Simulation summary

Q: What does r2SCAN meta-GGA give for VW2Ir3 (No. 47) (remark: metallic, and in good metals electrons carry most of the heat)?
A: The ratio of bulk to shear moduli (K/G) is 1.89, the P-wave velocity V_P is 5.52 km s⁻¹, the shear-wave speed c_s is 3.07 km s⁻¹, the average sound velocity is 3.42 km s⁻¹, the Debye temperature (Θ_D) is 418 K and the κ_min is 1.1 W m-1 K-1.